Computed values

Q: What does r2SCAN give for an isolated Al solute atom in Nb5GaSn2 [No. 140] (remark: it replaces Ga)?
A: The heat of solution at saturation is -0.03 eV and the change of volume is 0.6 Å³ per solute atom.

Q: What does r²SCAN with HSE06 band edges give for a Nd substitutional on Zn in ZnZrNb2O8 [No. 3] (in the growth limit that most favours this defect) (remark: further charges may be stable)?
A: The formation energy with Fermi level at valence band top (charge +1) is -2.91 eV and the formation energy with Fermi level at valence band top (charge 0) is 1.25 eV.